According to PBE, the (001) surface plane of MgTa<sub>2</sub>O<sub>6</sub> [P4<sub>2</sub>/mnm] (4.6 Å thin film) has a ⟨d<sub>NN</sub>⟩ of 1.881 angstrom, a slab thickness d between the centres of the outermost atoms of 4.201 angstrom and a closest atom–atom distance of 1.822 angstrom.

At the PBEsol level, the (001) surface plane of rock-salt YSb [Fm-3m] (9.2 Å thin film) shows a ⟨d<sub>NN</sub>⟩ of 3.011 angstrom, a slab thickness d between the centres of the outermost atoms of 6.305 angstrom and a closest atom–atom distance of 2.960 angstrom.

According to PBEsol, a thin (11-20)-oriented layer of ScB<sub>2</sub> (thickness ≈ 11 Å, Zr substituted for the outermost Sc) has a ⟨d<sub>NN</sub>⟩ of 1.996 angstrom, a thickness d from the bottommost to the topmost atom of 9.565 angstrom and a nearest-neighbour distance from a substitution site to the rest of the slab of 2.551 angstrom.

According to PBE, the (010) surface plane of Mo<sub>3</sub>Al [Immm] (4.4 Å thin film) has a ⟨d<sub>NN</sub>⟩ of 2.609 angstrom, a slab thickness d between the centres of the outermost atoms of 2.368 angstrom and a closest atom–atom distance of 2.523 angstrom.

According to PBEsol, the (100) surface plane of WGe<sub>2</sub> [I4/mmm] (8.3 Å thin film) has a ⟨d<sub>NN</sub>⟩ of 2.627 angstrom, a slab thickness d between the centres of the outermost atoms of 6.719 angstrom and a closest atom–atom distance of 2.547 angstrom.

According to PBE, the (100) surface plane of Sc<sub>5</sub>AlN<sub>6</sub> [C2/m] (20.1 Å thin film) has a ⟨d<sub>NN</sub>⟩ of 2.174 angstrom, a slab thickness d between the centres of the outermost atoms of 17.73 angstrom and a closest atom–atom distance of 2.101 angstrom.

According to PBE, a thin (001)-oriented layer of Hg (thickness ≈ 8 Å, Li substituted for the outermost Hg) has a ⟨d<sub>NN</sub>⟩ of 2.834 angstrom, a thickness d from the bottommost to the topmost atom of 3.677 angstrom and a nearest-neighbour distance from a substitution site to the rest of the slab of 2.834 angstrom.

At the PBEsol level, the (100) surface plane of ordered Ga<sub>0.4</sub>Al<sub>0.6</sub>Sb [C2] (9.7 Å thin film) shows a ⟨d<sub>NN</sub>⟩ of 2.682 angstrom, a slab thickness d between the centres of the outermost atoms of 8.439 angstrom and a closest atom–atom distance of 2.640 angstrom.